Calculated properties

amorphous SiO2 with 4.1 OH per nm², band of the O-H stretch of hydrogen-bonded OH bonded to Si (the higher in wavenumber of 2 such; 2 modes per cell) at the reacting site after the step O-H* + SiMe3Cl → O-SiMe3* + HCl, 1.5 nm² cell
functional: DFT-PBEsol
remark: not checked against measurements; one small patch, and a learned potential made the glass; the product may have lower forms; rough, from few k-points
IR band intensity per simulation cell (sum over both field directions parallel to the surface): 2200 km/mol